DFT results

With PET-OMAD-S (machine-learned potential), we obtain for trigonal ordered Ge₀.₇₅Si₀.₂₅ (#164) (+1.6% strain along [0001], no Poisson relaxation) an E_strain of 2.594 meV atom⁻¹ and a σ (uniaxial, tension positive) of 2.289 GPa.

With PBE, we obtain for trigonal Li₂ZrN₂ (#164) a calculated energy gap of 1.71 eV.

With HSE06@PBE, we obtain for Ga5AlN6 (R3) (-0.8% biaxial strain in the (0001) plane) a calculated energy gap of 3.62 eV.

With revTPSS, we obtain for orthorhombic CdVO₃ (#65) (remark: doubtful: it includes the strain energy of another functional's geometry) a formation energy per atom of -1.48 eV/atom.

Calculations on cubic TiCo₂Be (#225) ((110) plane strained biaxially by +0.75%) with PBEsol yield a crystallographic density D_x of 6.854 g/cm3, a nearest-neighbor distance averaged over all atoms of 2.384 angstrom, a distance from cobalt to the closest atom in its first coordination shell of 2.383 angstrom, a maximum distance from Co to its first-shell neighbors of 2.408 angstrom and a perpendicular strain ε_⊥ along the (110) normal of -0.553 %.

With r2SCAN, we obtain for HfZr3O8 (C222) (remark: doubtful) a hole effective mass (harmonic mean over directions) of 1.173 mₑ.

Calculations on cubic HfIn₃N₄ (#221) with WC yield a calculated energy gap of 0.00 eV.

With PBEsol, we obtain for monoclinic Cu₄In₃AlO₈ (#12) ((001) plane strained biaxially by -1.5%) a calculated smallest valence-to-conduction band gap at the same k-point of 0.825 eV.